Calculated properties

r2SCAN+rVV10 shifted to the HSE06 gap predicts that Tl3BS4 (C2) has a RI (long-wavelength limit) of 2.86, a clamped-ion dielectric permittivity ε(∞) of 8.16, an index of refraction at 589 nm of 3.39, a birefringence Δn at long wavelengths of 0.330, a birefringence Δn at 589 nm of 0.321 and a direct absorption edge (α = 1 μm⁻¹) of 2.28 eV.

r2SCAN+rVV10 predicts that C9H13NO4 (P21) has an EFG tensor eigenvalue V_zz for N of 10.2 ×10²¹ V/m², a N quadrupolar asymmetry parameter η_Q of 0.83, a magnitude of the N quadrupole coupling constant of 5.03 MHz and a max. NQR freq. (N) of 4.82 MHz.

DFT-HSE06 gives Bi2LaK3S6 (C2/m) a calculated direct gap E_g^dir of 3.02 eV, a calculated E_gap with SO coupling of 2.37 eV and a calculated smallest direct gap including spin–orbit coupling (SOC) of 2.37 eV.

DFT-r2SCAN gives Pb4Tl3 (I4/mmm) an ε_2^inter(3 eV) of 13 and an ε_2^inter(5 eV) of 2.0.